Computed values

Calculations on Pt3 Rh1 (space group Pm3̄m, cubic) with r2SCAN (remark: without LO-TO splitting) yield a top optical phonon of 204 cm⁻¹.

Calculations on Mo1 Nb1 S6 V1 (space group Cm, monoclinic) ((001) plane strained biaxially by -2%) with rVV10 yield a volume of 18.0 Å³ per atom.

With vdW-DF, we obtain for VAg (space group P4/nmm) (on the lattice of TiAg) a net moment of 0.50 μB per atom.

Calculations on Cr1 V5 (space group P4/mmm, tetragonal) with r²SCAN+rVV10 yield a volume of 12.8 Å³ per atom.

Calculations on K1 Li1 O4 W1 (space group I4̄, tetragonal) with LDA yield a mean electron mass of 0.74 electron masses.

With HSE06, we obtain for Br1 Cs3 O4 S1 (space group P4̄3m, cubic) a computed smallest direct gap of 4.875 eV.

Calculations on N3 Nb2 V4 (space group C2, monoclinic) with PBEsol+SOC yield a density of states within about 0.2 eV of the Fermi level of 0.540 states/eV per atom.

Calculations on Al3 Co6 Ga1 Sr2 (space group P6̄m2, hexagonal) with PBEsol yield a net moment of 0.35 μB per atom.

With PET-OMat-S+D3(BJ) (machine-learned potential), we obtain for Al3 Ga1 S2 Se2 (space group Pm, monoclinic) an energy of formation of -0.75 eV per atom.

Calculations on Ag1 Cu1 Zr1 (space group P6̄m2, hexagonal) with r²SCAN+rVV10 yield a volume of 16.7 Å³ per atom.

Calculations on Cu2 Ge1 La2 Si1 (space group P4mm, tetragonal) with r2SCAN yield a volume of 21.5 Å³ per atom.

With PET-OMAD-S (machine-learned potential), we obtain for chalcopyrite AgTlSe2 (space group I-42d) (-0.75% biaxial strain in the (100) plane) (remark: without LO-TO splitting) a top optical phonon of 178 cm⁻¹.

Calculations on ordered Mg₀.₅Cd₀.₅Se (space group I4₁/amd, tetragonal) with HSE06 yield a computed band gap of 1.02 eV.

Calculations on Hf1 Mg1 O6 Sc2 (space group R3̄, rhombohedral) with TM yield an energy of formation of -3.38 eV per atom.

With r2SCAN, we obtain for Ca1 Ge1 Si1 Zn2 (space group Cmcm, orthorhombic) an energy of formation of -0.35 eV per atom.

Calculations on Ag1 Au1 Ba2 Sb2 (space group P6̄m2, hexagonal) with HSE06 (remark: doubtful: it includes the strain energy of another functional's geometry) yield an energy of formation of -0.98 eV per atom.

With PBEsol, we obtain for ordered Y₂Se₀.₅S₂.₅ (space group P1̄, triclinic) a shear modulus (Hill average) of 31.21 GPa, a Young's modulus (Hill average) of 78.86 GPa, a highest zone-centre vibration of the computed cell of 305.9 cm⁻¹, an energy of mixing from Y2Se3 and Y2S3 in the C2/c structure of -3.332 meV/atom, a Poisson's ratio (Hill average) of 0.264 and a longitudinal speed of sound in a polycrystal of 5.018 km/s.

With PBEsol, we obtain for Li1 Pt2 Ru1 (space group P4/mmm, tetragonal) (using the RuPt₂Au cell parameters) a resistivity times mean free path, ρλ (in the basal plane) of 5.512 10⁻¹⁶ Ω m² and a resistivity times mean free path, ρλ (along c) of 22.75 10⁻¹⁶ Ω m².

Calculations on K5AuO2S (space group P4/mmm) with r2SCAN yield a computed band gap of 1.73 eV.

Calculations on Be1 Cd1 Sb4 Sn2 (space group I4̄, tetragonal) with PBEsol yield an energy of formation of 0.03 eV per atom.

Calculations on C5 Pb1 Si4 (space group I4̄m2, tetragonal) with PBEsol yield a volume of 11.6 Å³ per atom.

Calculations on Cd2 S4 Se1 Zn3 (space group R3m, rhombohedral) with r²SCAN+SOC yield a volume of 22.4 Å³ per atom.

Calculations on As2 Ca1 Os2 (space group I4/mmm, tetragonal) with PBEsol yield a volume of 17.9 Å³ per atom.

With r2SCAN, we obtain for Au1 Rh1 Sn2 (space group P3̄m1, trigonal) (using the NiAuSn₂ cell parameters) a computed band gap of 0.00 eV.